Calculated properties

When NiSi4Ti2Zr (#6) is calculated with hybrid DFT (HSE06), the formation energy is -0.62 eV/atom. We ran WC on Co8Ga4Nb3Ta (#221) (remark: doubtful: it includes the strain energy of another functional's geometry) and found that its formation energy is -0.36 eV/atom.